Within r2SCAN on HSE06 geometries, a vacancy–Sn defect pair (V_Ga–Sn_Ga) in beta-gallium sesquioxide (charge 0, spin 1, on the Ga site with 4 O at a mean 1.84 Å and the Ga site with 4 O at a mean 1.84 Å, about C2h symmetry, nucleus: Ga with 6 O at 1.92 to 2.08 Å, 1.98 Å from the atom with the most spin, mean of 4 alike) (remark: the isotropic part lacks core polarization; in a test radical the isotropic part was over 25% off the all-electron value) is found to have an isotropic ⁶⁹Ga hyperfine coupling a of -44.4 MHz and an axial ⁶⁹Ga hyperfine coupling b (A∥ = a + 2b) of -0.34 MHz.
An In–Ca defect pair (In_Ga–Ca_Ga) in hexagonal gallium mononitride (charge 0, spin 1/2, about C1 symmetry, nucleus: Ga with 4 N at 1.93 to 1.95 Å, 4.66 Å from the atom with the most spin) was studied in DD-PBE0 on HSE06 geometries (remark: the isotropic part lacks core polarization), where its isotropic ⁶⁹Ga hyperfine coupling a equals -10.6 MHz and its axial ⁶⁹Ga hyperfine coupling b (A∥ = a + 2b) equals 3.37 MHz.